DFT results

monoclinic Ba₂LaNbO₆ in No. 12, cadmium-for-niobium substitution (CdNb), 1-in-4 replacement by DFT (r2SCAN) -> substitution energy E_sub 11.46 eV
orthorhombic FeAl₂ in No. 70, manganese-for-iron substitution (MnFe), 1-in-16 replacement by DFT-PBEsol (remark: doubtful: the cell isn't fully relaxed) -> substitution energy E_sub 0.64 eV
trigonal La₃FeAl₃Si₂ in No. 157, germanium-for-silicon substitution (GeSi), 1-in-6 replacement by r2SCAN-L (remark: doubtful: it includes the strain energy of another functional's geometry) -> substitution energy E_sub -0.35 eV
rhombohedral BaV₃O₈ in No. 148, chlorine-for-oxygen substitution (Cl_O) (3-fold site), 1-in-24 replacement by AM05 (remark: doubtful: it includes the strain energy of another functional's geometry) -> substitution energy E_sub 2.00 eV